Calculated properties

The etch step *NiF + *F → NiF2(g) (the Ni is an adatom, and takes F from the terrace) on (110) NiAl with 9.7 F nm⁻² on its terrace (0.92 nm² surface cell) was studied in r²SCAN+rVV10 (remark: not checked against measurements; includes a rearrangement of the surface; other bonds change too; the open-shell product is less sure), where its energy to desorb the gaseous product equals 3.49 eV. The etch step (*NH)2(*O)SiF + HF(g) + HF(g) → (*NH)2SiF2 + *OH + HF(g) (HF breaking the Si-O back bond, with a second HF as the proton's relay; NH in place of two of the site's O neighbours) on hydroxylated α-cristobalite SiO2(101) (4.9 OH/nm², single silanols) (1.63 nm² surface cell) was studied in HSE06-D3(BJ)//r²SCAN+rVV10 with a CCSD(T) cluster correction (remark: not checked against measurements; a better way to the gas may need less), where its E_des of the gaseous product equals 0.46 eV. The reaction N-H* + AlHMe2 → N-AlMe2* + H2 (first ligand exchange) on NH2/H-terminated AlN(10-10), with one NH2 per surface Al and one H per surface N (0.93 nm² surface cell) was studied in ωB97M-V//r²SCAN+rVV10 (remark: not checked against measurements; includes a rearrangement after desorption), where its desorption energy of the volatile product equals -1.07 eV. The etch step *OH + *OH → *O + H2O(g) (H2O forming from OH and a neighbouring OH; once the site has reacted with 2 HBr) on clean NiO(100) slab (1.38 nm² surface cell) was studied in rev-vdW-DF2//r²SCAN+rVV10 (remark: not checked against measurements; includes a rearrangement after desorption; no Hubbard U; other bonds change too), where its energy to desorb the gaseous product equals -0.33 eV. The reaction NH3(g) + C2H5* → NH2* + C2H6(g) (exchange with a surface group; the molecule's H atom bonds to the surface group's C atom, and the rest of the molecule stays on the surface) at a surface Ga atom on otherwise bare GaN(10-10) (neighbouring N atom carrying H, lateral cell area 1.32 nm²) was studied in HSE06-D3(BJ)//r²SCAN+rVV10 (remark: not checked against measurements; includes a rearrangement after desorption), where its desorption energy of the volatile product equals -0.10 eV. Within HSE06-D3(BJ)//r²SCAN+rVV10 with a CCSD(T) cluster correction, the etch step (*Si)3Si(CH3) + HF(g) + H2O(g) → (*Si)2SiF(CH3) + *SiH + H2O(g) (HF breaking the Si-Si back bond, with H2O as the proton's relay) on Si(111), with one CH3 on each top Si atom (1.15 nm² cell) (remark: not checked against measurements; a better way to the gas may need less) is found to have an E_des of the gaseous product of 0.20 eV. Within HSE06-D3(BJ)//r²SCAN+rVV10, the etch step (*N)SiF3 + CHF3(g) → *N(CHF2) + SiF4(g) (CHF3 breaking the last Si-N back bond; once the site has reacted with 2 HF) on β-Si3N4(0001) surface with 6.0 NH2 groups and 6.0 NH groups per nm² (1.50 nm² surface cell) (remark: not checked against measurements; a better way to the gas may need less) is found to have an E_des of the gaseous product of 0.36 eV. Within rev-vdW-DF2//r²SCAN+rVV10, the etch step (*Ge)GeBr3 + Br(g) → *Ge• + GeBr4(g) (Br• breaking the last Ge-Ge back bond; once the site has reacted with 2 HBr) on H-terminated Ge(111) with one H per top-layer Ge atom (1.25 nm² surface cell) (remark: not checked against measurements; its electronic state is in doubt) is found to have an energy to desorb the gaseous product of 0.40 eV.